{"formula": "ZnGaSn2", "sg": "R3m, no. 160", "xc": "r2SCAN", "average Zn Bader charge [e]": 0.00, "average Ga Bader charge [e]": -0.05, "average Sn Bader charge [e]": 0.02}